Computed values

PBEsol gives Mn5 cluster adsorbed on monolayer MoS2 (lowest-energy isomer identified, without surface reaction) (remark: the same calculation in r2SCAN+rVV10 missed its lab check; rests on an intact structure that is metastable against reacting with the surface) a reaction energy for cluster(N) → cluster(N−1) + isolated adatom, all adsorbed of 1.70 eV and a splitting energy into 3-atom + 2-atom adsorbed clusters of 1.59 eV.
r2SCAN+rVV10 gives a 3-atom Mo cluster on α-cristobalite SiO2(101) with 4.9 single silanols per nm² (lowest form found, unreacted with the surface) (remark: this method missed its lab check; may include a change of the surface itself; rests on an intact structure that is metastable against reacting with the surface; the flat form isn't level) a reaction energy for cluster(N) → cluster(N−1) + isolated adatom, all adsorbed of 1.86 eV.
PBEsol gives a 6-atom Ti cluster on bare TiN(111), ending in Ti (lowest-energy isomer identified, without surface reaction) (remark: the same calculation in r2SCAN+rVV10 missed its lab check; includes a change of the slab's own moment; a larger cell may hold a lower, longer shape; the slab's magnetism may be an artefact) a reaction energy for cluster(N) → cluster(N−1) + isolated adatom, all adsorbed of 0.55 eV.
r2SCAN+rVV10 gives a 4-atom Sb cluster adsorbed on Si(111) whose top Si atoms each carry one CH3 (lowest-energy isomer identified, without surface reaction) (remark: this method missed its lab check; may include a change of the surface itself) a reaction energy for cluster(N) → cluster(N−1) + isolated adatom, all adsorbed of 3.75 eV.